Computed values

Within PBE0@PBE, a nanosheet of ordered Mo<sub>0.5</sub>W<sub>0.5</sub>Te<sub>2</sub> (C2/m, No. 12) (1-layer slab) is found to have a CBM depth below vacuum of 3.11 eV.

F<sub>O</sub> (4-fold site) in InCu<sub>7</sub>O<sub>4</sub> (C2/m, No. 12) (on 1 of 12 sublattice sites) was studied in PBEsol, where its substitutional energy equals -0.41 eV.

Within PBE, the (11-20) surface of CdHgSSe (R3m) (8.5 Å film) is found to have a CBM depth below vacuum of 4.53 eV.

A nanosheet of CuSnO<sub>2</sub> (P4mm, No. 99) (3-layer slab) was studied in r2SCAN+D3(BJ), where its average DOS within approximately ±0.2 eV of the Fermi level equals 0.235 states/eV per atom.